## O1 S1 Y1 in Cmce, (1 1 0) facet, t_film = 5.1 Å
r2SCAN meta-GGA results
surface energy γ: 1.14 J/m^2

## Mo1 N2 V1 in P6̄m2, (112̄0) facet, t_film = 8.4 Å
HSE06 hybrid DFT results
calculated bandgap energy: 0.00 eV